DFT results

Task: estimate the DFT-PBE result for ZrGa2-type Al2Ti(010) (18.2 Å thick film).
Answer: work function 4.3 eV

Q: What does DFT (LDA) give for a 2D slab of monoclinic ordered Zr0.5Ti0.5PCl (space group Pm, monoclinic) (2 monolayers) (remark: doubtful)?
A: The ionization energy is 6.5 eV.